First-principles data

Crystal & Space group & Theory & Result \\
\hline
CuFe5Pt2 & Cmmm & MACE-MPA-0 (machine-learned potential) & shear modulus (Hill average) 54.65 GPa; Young's modulus (Hill average) 148.2 GPa; Poisson's ratio (Hill average) 0.356; longitudinal speed of sound in a polycrystal 4.588 km/s; transverse speed of sound in a polycrystal 2.169 km/s; elastic Debye temperature 308.3 K \\
As₂Ga₃P & P3m1 & PBE+D3(BJ) & shear modulus (Hill average) 44.23 GPa; Young's modulus (Hill average) 110.8 GPa; elastic constant C11 141.5 GPa; elastic constant C12 45.48 GPa; elastic constant C13 36.74 GPa \\